PbZn4Te5 (space group #119) by DFT (PBEsol) → average electron effective mass 0.25 mₑ
Mo2Ga2C (space group #194), +1.6% uniaxial deformation along [0001] by hybrid DFT (HSE06) → N(E) within ~0.2 eV of E_F 0.258 states/eV per atom
Hf2Pd3Au4 (space group #12) by DFT (PBEsol) → softest optical mode frequency at q = 0 (negative if unstable) 64.92 cm-1
CuSn2O3 (space group #99), at the lattice parameters of CdSn2O3 by r2SCAN+D3(BJ) → N(E) within ~0.4 eV of E_F 0.273 states/eV per atom
LiNbO2 (space group P63/mmc), -3.6% uniaxial strain along [11-20] by hybrid DFT (HSE06) → mean transverse strain ε_trans 0.750 %
Mg4Ge3Se5Te2 (space group #160), under biaxial strain of -1% in the (0001) plane by mBEEF → average electron effective mass 0.26 mₑ
Fe7Ga (space group #139) by DFT (PBEsol) → N(E) within ~0.2 eV of E_F 0.987 states/eV per atom, spin polarisation in the vicinity of the Fermi level -2.35 %, max. atomic spin moment m_s 2.296 Bohr magnetons
RhNiZnGa (space group #216), under biaxial strain of +2.4% in the (110) plane by MACE-MPA-0 (machine-learned potential) → E(ε) − E(0) 10.95 meV per atom, average of the two in-plane principal stresses (tension taken as positive) 5.234 GPa
BaCu2O2 (space group I41/amd), on the lattice of SrCu2O2 by hybrid DFT (HSE06) → calculated E_g (direct) 2.588 eV
HfNbSe3Te (space group #156) by vdW-DF2 → formation energy per atom -0.9 eV atom⁻¹
Sr3NiPtO6 (space group R-3c) by DFT (PBEsol) → volume per atom 13 Å3/atom
Hf2Ti2Al3 (space group #191), +1.5% uniaxial deformation along [1-100] by SevenNet-l3i5 (machine-learned potential) → E(ε) − E(0) 1.878 meV per atom, uniaxial stress (tension positive) 2.198 GPa